Compound, Space group, Theory, Result
SrRh₃Ga₂, "P6/mmm, no. 191", rev-vdW-DF2, mean atomic volume 17.9 Å³/atom
CaNb₂O₆, "C2/m, no. 12", GGA-PBEsol, incompressibility 100 GPa